Computed values

Task: estimate the DFT (PBEsol) result for neutral Oᵢ in La-Rh-Pd compound La₄RhPd (P4/mcc) (vs. pure elements, 24 atoms/cell).
Answer: formation enthalpy -5.09 eV

Task: estimate the DFT (PBEsol) result for Se_{Te} in Li₂MnTeO₆ (R3) (substituted fraction x = 1/4).
Answer: net spin magnetic moment per cell 12 μB and largest on-site spin moment 2.449 μB

Q: What does hybrid DFT (HSE06) give for the (010) surface of Ba2HgAsSb (P21/m) (14.1 Å film)?
A: The ⟨dNN⟩ is 2.829 Å, the slab thickness between the outermost nuclei is 12.22 Å and the min. internuclear distance is 2.440 Å.

Q: What does DFT (r2SCAN) give for Pb_{Bi} in Sc₄BiS₂ (scandium bismuth sulfide) (P2₁/m) (substituted fraction x = 1/4)?
A: The substitution energy is 0.41 eV.

Task: estimate the BEEF-vdW result for the (112̄0) surface plane of Mn-Cu-Ga compound MnCuGa (P6̄m2) (6.1 Å thin film).
Answer: magnetization M 1.14 μB/atom

Q: What does OFR2 give for Mg2IrAl3 (P63/mmc)?
A: The calculated VBM–CBM gap is 0.00 eV.

Q: What does hybrid DFT (HSE06) give for the (101) surface plane of Fe-Bi compound FeBi₂ (I4/mcm) (10.9 Å thin film)?
A: The magnetization M is 0.96 μB/atom.

Q: What does BEEF-vdW give for the (010) surface plane of Ta-Mo compound Ta₃Mo (P2₁/m) (6.9 Å thin film)?
A: The vacuum work function is 4.91 eV.

Q: What does SOGGA give for Pd_{Si} in Mn₃Si (trimanganese silicide) (Fm3̄m) (substituted fraction x = 1/8) (remark: doubtful: it includes the strain energy of another functional's geometry)?
A: The substitution energy is 15.65 eV.

Q: What does DFT (r2SCAN) give for AgBS₂ (R3c)?
A: The elastic stiffness constant C13 is 26.64 GPa, the elastic stiffness constant C33 is 27.19 GPa, the elastic stiffness constant C44 is 5.34 GPa, the median photon energy of the optical transitions is 6.221 eV and the Hill-averaged Poisson ratio is 0.378.

Q: What does DFT (r2SCAN) give for Be_{Fe} in Heusler MnFe₂Si (x_Be = 25%)?
A: The DOS near EF (about ±0.4 eV) is 0.703 states/eV per atom, the electron spin polarization in an energy window around EF is -3.17 %, the net spin magnetic moment per cell is 10.04 μB and the largest on-site spin moment is 2.680 μB.

Q: What does DFT (PBEsol) give for Ba substituting for Sr in SrRuCoAs2 (I-4m2) (1 in 5)?
A: The DOS near EF (about ±0.4 eV) is 0.480 states/eV per atom.